crystal & space group & theory & remark & energy of mixing from TiS3 and TiTe3 in the P21/m structure [meV/atom] \\
\hline
TiTeS$_2$ & No. 31 & DFT-LDA & doubtful: it includes the strain energy of another functional's geometry & -13.88 \\